First-principles data

Task: estimate the r2SCAN result for a neutral Ga monovacancy (V_Ga) in ordered Ga₀.₅Al₁.₅O₃ [R3] (40-atom cell, from the pure elements) (remark: doubtful: it includes the strain energy of another functional's geometry).
Answer: formation energy E_f 9.34 eV

Task: estimate the r2SCAN result for Na₃YCl₆ (112̄0) [R3̄] (10.5 Å film).
Answer: valence band maximum below the vacuum level 7.32 eV

Q: What does PBEsol give for substitutional Ga on the Si site (Ga_Si) in TiSiO₄ [C2] (1 in 6)?
A: The lattice parameter a is 5.636 Å, the unit cell dimension b is 9.687 Å, the unit-cell parameter c is 9.083 Å, the doped-site bond distance d_avg, averaged over the 4 nearest neighbours is 1.816 Å and the ΔV/V (per-atom volumes) is 0.781 %.

Q: What does LDA give for Al substituting for Si (site 2 of 4) in Zr3TiSi4 [Pm] (1 in 16) (remark: doubtful: it includes the strain energy of another functional's geometry)?
A: The substitutional energy is 0.93 eV.